First-principles data

Q: What does PET-OMat give for hexagonal Al3Mn (P-6m2) (temperature: 1000)?
A: The spread in axial thermal expansivity (largest minus smallest) from 300 to 1000 K, by molecular dynamics with a foundation-model potential is 6.7 10⁻⁶/K.